Calculated properties

r2SCAN run on As2GaIn in No. 8, (001) in-plane biaxial strain of +0.75% finished: mean atomic volume = 25.8 Å³/atom
optPBE-vdW run on Ca3SSe2 in No. 164 finished: θD from the mean sound velocity = 364.8 K
r2SCAN run on BaLiSScSe2 in No. 63, (100) in-plane biaxial strain of +2% finished: first-shell S bond distance (max.) = 2.687 Å, εzz (z normal to the (100) plane) = -1.121 %
PBEsol run on KSe3Sn in No. 2 finished: mean atomic volume = 31.0 Å³/atom
r2SCAN run on Be3Se5TeZn3 in No. 8 finished: formation energy = -0.76 eV per atom
PBEsol run on Ru5Si4Ta in No. 123, (110) in-plane biaxial strain of -1.5% (remark: doubtful) finished: strain energy = 7.965 meV/atom
r2SCAN+D3(BJ) run on IrPS in No. 198 finished: calculated minimum vertical band gap = 2.638 eV
LDA run on Co5IrNb2 in No. 38 finished: density of states within about 0.2 eV of the Fermi energy = 0.909 states/eV per atom
HSE06 run on B4AsN3 in P-43m finished: theoretical density = 4.361 g/cm3, avg. NN distance rNN = 1.684 Å, lattice parameter along the a axis = 3.936 Å, N–neighbour distance averaged over the 4 closest atoms = 1.657 Å, As–neighbour distance averaged over the 4 closest atoms = 1.867 Å
PBEsol run on Pb2SSeSnTe in No. 44 (remark: doubtful: the gap is so narrow that the bands may be crossed or inverted) finished: calculated minimum vertical band gap = 0.088 eV
AM05 run on barium orthostannate in No. 55 finished: mean electronic dielectric constant ε∞ = 4.298, directionally averaged long-wavelength refractive index = 2.073
GW (G0W0 from PBEsol) run on Bi2Cs2O5 in No. 1, -0.75% [100] uniaxial strain finished: calculated minimum vertical band gap = 2.756 eV
LDA run on PbAt2 in P63mc, +2.4% uniaxial strain along [11-20] finished: lowest zone-center optical phonon frequency (negative if imaginary) = 14.12 1/cm
r2SCAN run on Cs2K2P2Zn in No. 166, (11-20) in-plane biaxial strain of +0.75% finished: calculated minimum vertical band gap = 1.523 eV
LDA run on Hg2Be3S3Te2 in R3m (remark: doubtful: it includes the strain energy of another functional's geometry) finished: formation energy = -0.40 eV per atom
GFN1-xTB (tight binding) run on Si3C in P-3m1, +1% uniaxial strain along [11-20] (remark: without LO-TO splitting) finished: maximum zone-center phonon frequency (no LO-TO splitting) = 658 1/cm